{"formula": "Sr5B4TeO14", "sg": "P4/mnc", "xc": "diffusion Monte Carlo on cohesion (with LDA's fixed nodes, against r²SCAN)", "DMC correction to E_coh [eV atom⁻¹]": -0.06}
{"formula": "baddeleyite-type ScOF", "xc": "diffusion Monte Carlo on cohesion (with LDA's fixed nodes, against r²SCAN)", "DMC correction to E_coh [eV atom⁻¹]": -0.12}
{"formula": "MgB2C2", "sg": "Pnnm", "xc": "diffusion Monte Carlo on cohesion (with LDA's fixed nodes, against r²SCAN)", "DMC correction to E_coh [eV atom⁻¹]": -0.13}
{"formula": "SrHI", "sg": "P4/nmm", "xc": "diffusion Monte Carlo on cohesion (with LDA's fixed nodes, against r²SCAN+rVV10)", "DMC correction to E_coh [eV atom⁻¹]": -0.12}
{"formula": "Ba2P2Se6", "sg": "P2_1/c", "xc": "diffusion Monte Carlo on cohesion (with LDA's fixed nodes, against r²SCAN)", "DMC correction to E_coh [eV atom⁻¹]": -0.01}
{"formula": "SiAs4Se8", "sg": "P-4", "xc": "diffusion Monte Carlo on cohesion (with LDA's fixed nodes, against r²SCAN+rVV10)", "DMC correction to E_coh [eV atom⁻¹]": -0.14}
{"formula": "Sr2MgTeO6", "sg": "C2/m", "xc": "diffusion Monte Carlo on cohesion (with LDA's fixed nodes, against r²SCAN)", "DMC correction to E_coh [eV atom⁻¹]": -0.21}
{"formula": "olivine-type Mg2SiS4", "xc": "diffusion Monte Carlo on cohesion (with LDA's fixed nodes, against r²SCAN)", "DMC correction to E_coh [eV atom⁻¹]": 0.00}
{"formula": "Ba2Te3", "sg": "P-1", "xc": "diffusion Monte Carlo on cohesion (with LDA's fixed nodes, against r²SCAN+rVV10)", "DMC correction to E_coh [eV atom⁻¹]": -0.20}
{"formula": "K5Cs2O2Br3", "sg": "I4/mmm", "xc": "diffusion Monte Carlo on cohesion (with LDA's fixed nodes, against r²SCAN+rVV10)", "DMC correction to E_coh [eV atom⁻¹]": -0.04}
{"formula": "SrCa4P3O12F", "sg": "P2_1/m", "xc": "diffusion Monte Carlo on cohesion (with LDA's fixed nodes, against r²SCAN)", "DMC correction to E_coh [eV atom⁻¹]": -0.06}
{"formula": "Li2BeSiO4", "sg": "C2221", "xc": "diffusion Monte Carlo on cohesion (with LDA's fixed nodes, against r²SCAN)", "DMC correction to E_coh [eV atom⁻¹]": -0.02}